TlAgGeBr<sub>6</sub> (P312, #149); PBEsol; C33: 16.46 GPa; C44: 8.71 GPa; Poisson's ratio (Hill): 0.359; v<sub>L</sub> (polycrystal): 2.201 km s⁻¹; S-wave velocity of the polycrystalline material: 1.032 km s⁻¹; elastic Debye temperature θ<sub>D</sub>: 109.3 K
Rh<sub>2</sub>Ru<sub>4</sub>WTa (P4/mmm, #123); PBEsol; C33: 455.0 GPa; C44: 238.3 GPa; Poisson's ratio (Hill): 0.271; v<sub>L</sub> (polycrystal): 6.141 km s⁻¹; S-wave velocity of the polycrystalline material: 3.443 km s⁻¹; elastic Debye temperature θ<sub>D</sub>: 472.4 K
InCuMg<sub>2</sub>S<sub>4</sub> (I-42m, #121); LDA; C33: 88.78 GPa; C44: 31.79 GPa; Poisson's ratio (Hill): 0.358; v<sub>L</sub> (polycrystal): 5.364 km s⁻¹; S-wave velocity of the polycrystalline material: 2.525 km s⁻¹; elastic Debye temperature θ<sub>D</sub>: 306.9 K
LaCaNaBr<sub>6</sub> (P3, #143); PBEsol; C33: 48.66 GPa; C44: 21.63 GPa; Poisson's ratio (Hill): 0.313; v<sub>L</sub> (polycrystal): 3.457 km s⁻¹; S-wave velocity of the polycrystalline material: 1.804 km s⁻¹; elastic Debye temperature θ<sub>D</sub>: 199.9 K
CoIrSi4 (R-3m); PBEsol; C33: 258.9 GPa; C44: 55.46 GPa; ħω_p (directional average): 5.707 eV; basal-plane Drude plasma energy ħω_p: 6.303 eV; Drude plasma frequency for light polarized along c: 4.272 eV; orientation-averaged ρλ product: 11.29 10⁻¹⁶ Ω m²
CoSiN<sub>2</sub> (P6<sub>3</sub>/mmc, #194); vdW-DF2; C33: 565.9 GPa; C44: 95.17 GPa; Poisson's ratio (Hill): 0.272; v<sub>L</sub> (polycrystal): 7.972 km s⁻¹; S-wave velocity of the polycrystalline material: 4.464 km s⁻¹; elastic Debye temperature θ<sub>D</sub>: 675.8 K
TaTi<sub>2</sub>N<sub>3</sub> (I4/mmm, #139); PBEsol; C33: 693.8 GPa; C44: 140.4 GPa; Poisson's ratio (Hill): 0.255; v<sub>L</sub> (polycrystal): 7.908 km s⁻¹; S-wave velocity of the polycrystalline material: 4.533 km s⁻¹; elastic Debye temperature θ<sub>D</sub>: 701.5 K
PbHgAg<sub>2</sub>Te<sub>4</sub> (I-42m, #121); PBEsol; C33: 50.00 GPa; C44: 16.61 GPa; Poisson's ratio (Hill): 0.382; v<sub>L</sub> (polycrystal): 2.881 km s⁻¹; S-wave velocity of the polycrystalline material: 1.258 km s⁻¹; elastic Debye temperature θ<sub>D</sub>: 131.0 K
ScYSi (P4/nmm, #129); PBEsol; C33: 184.6 GPa; C44: 50.18 GPa; ħω_p (directional average): 2.384 eV; basal-plane Drude plasma energy ħω_p: 2.312 eV; Drude plasma frequency for light polarized along c: 2.521 eV; orientation-averaged ρλ product: 20.20 10⁻¹⁶ Ω m²
Ru<sub>3</sub>P<sub>2</sub> (P-3m1, #164); PBEsol; C33: 300.0 GPa; C44: 149.3 GPa; Poisson's ratio (Hill): 0.326; v<sub>L</sub> (polycrystal): 6.500 km s⁻¹; S-wave velocity of the polycrystalline material: 3.302 km s⁻¹; elastic Debye temperature θ<sub>D</sub>: 462.6 K
ordered PbGe<sub>0.75</sub>Sn<sub>0.25</sub> (R3m, #160); PBEsol; C33: 65.56 GPa; C44: 14.06 GPa; Poisson's ratio (Hill): 0.327; v<sub>L</sub> (polycrystal): 2.883 km s⁻¹; S-wave velocity of the polycrystalline material: 1.462 km s⁻¹; elastic Debye temperature θ<sub>D</sub>: 152.0 K
In<sub>3</sub>Ti<sub>4</sub> (P6/mmm, #191); PBEsol; C33: 211.4 GPa; C44: 72.81 GPa; Poisson's ratio (Hill): 0.222; v<sub>L</sub> (polycrystal): 5.493 km s⁻¹; S-wave velocity of the polycrystalline material: 3.284 km s⁻¹; elastic Debye temperature θ<sub>D</sub>: 408.7 K